First-principles data

We ran TASK on an O vacancy with added H and F near the interface of amorphous Al2O3 on amorphous InGaZn4O7 (0.2 Å into the amorphous Al2O3 from interface 1) (remark: one site in one model; shallow levels aren't counted) and found that its stable charge state at the VBM of amorphous InGaZn4O7 is 2 e and its defect charge state with the Fermi level at the conduction band edge of amorphous InGaZn4O7 is 0.00 e.